When CVZr2(11-20) surface (P6_3/mmc) (4.8 Å film) is calculated with r²SCAN (remark: doubtful), the average nearest-neighbor distance ⟨dNN⟩ is 2.213 Å, the separation of the film's two opposite outermost atomic planes is 3.216 Å and the shortest interatomic distance d_min is 2.066 Å.
We ran PBEsol on Fe4RhZr5(101) surface (P4/mmm) (12.4 Å film) and found that its average nearest-neighbor distance ⟨dNN⟩ is 2.634 Å, its separation of the film's two opposite outermost atomic planes is 11.59 Å and its shortest interatomic distance d_min is 2.524 Å.
We ran r²SCAN on GaNiTa(10-10) surface (P-62m) (10.9 Å film) and found that its average nearest-neighbor distance ⟨dNN⟩ is 2.438 Å, its separation of the film's two opposite outermost atomic planes is 9.426 Å and its shortest interatomic distance d_min is 2.343 Å.
When ordered Ba0.5Ca0.5As(11-20) surface (P-6m2) (14.2 Å film) is calculated with r²SCAN, the average nearest-neighbor distance ⟨dNN⟩ is 2.822 Å and the separation of the film's two opposite outermost atomic planes is 12.08 Å.
When AuCu2Zn(100) surface (I-4m2) (7.5 Å film) is calculated with r²SCAN, the average nearest-neighbor distance ⟨dNN⟩ is 2.609 Å, the separation of the film's two opposite outermost atomic planes is 5.650 Å and the shortest interatomic distance d_min is 2.580 Å.
When the (100) surface of BaRhGe3 (I4mm) (9.0 Å film) is calculated with r²SCAN, the average nearest-neighbor distance ⟨dNN⟩ is 2.643 Å, the separation of the film's two opposite outermost atomic planes is 7.044 Å and the shortest interatomic distance d_min is 2.414 Å.
When Cu4GaTe5(11-20) surface (R3m) (8.3 Å film) is calculated with r²SCAN, the average nearest-neighbor distance ⟨dNN⟩ is 2.515 Å, the separation of the film's two opposite outermost atomic planes is 7.289 Å and the shortest interatomic distance d_min is 2.472 Å.
We ran r²SCAN on AgW6(10-10) surface (R-3) (10.3 Å film) and found that its average nearest-neighbor distance ⟨dNN⟩ is 2.630 Å, its separation of the film's two opposite outermost atomic planes is 9.341 Å and its shortest interatomic distance d_min is 2.508 Å.
When Au2BaCa2(010) surface (Cmc2_1) (14.6 Å film) is calculated with r²SCAN, the average nearest-neighbor distance ⟨dNN⟩ is 3.030 Å, the separation of the film's two opposite outermost atomic planes is 13.52 Å and the shortest interatomic distance d_min is 2.839 Å.
When a sheet of PuBr3-type Br3Nd (2 layers) is calculated with rVV10, the average nearest-neighbor distance ⟨dNN⟩ is 2.990 Å, the distance between the outermost atomic planes is 10.66 Å and the average layer-to-layer distance is 6.349 Å.
We ran PBEsol on a (10-10) film of Co5Fe6Ni (about 10 Å thick ({211} on the underlying cubic axes), with Pt for the outermost Fe) and found that its average nearest-neighbor distance ⟨dNN⟩ is 2.363 Å, its distance between the outermost atomic planes is 9.295 Å and its distance from a substituent to the closest unsubstituted atom of the slab is 2.427 Å.
When AgMgPtZr(110) surface (F-43m) (9.3 Å film) is calculated with r²SCAN, the average nearest-neighbor distance ⟨dNN⟩ is 2.682 Å, the separation of the film's two opposite outermost atomic planes is 8.227 Å and the shortest interatomic distance d_min is 2.566 Å.